Calculated properties

At the DD-r²SCAN level, Os on In's site in bixbyite In2O3 (space group Ia-3) (in its lowest form at each charge) (remark: the supercell may bias an open shell's anisotropy; not checked against measurements) shows a minimum dE_f/dε over defect orientations for biaxial tensile strain in the (001) plane, q = +3, E_F at the VBM of -19 meV/%, an upper bound over defect orientations of the formation energy change per unit tensile biaxial strain in the (001) plane, charge +3, Fermi level at VBM of 9 meV/%, a dE_f/dε for uniaxial stress ∥ [110] (ε > 0 in tension, q = +3, E_F = E_VBM, min. over orientations) of -17 meV/% and a formation energy change per unit tensile strain under [110] uniaxial stress, highest value over orientations, q = +3, E_F at the valence band maximum of 4 meV/%.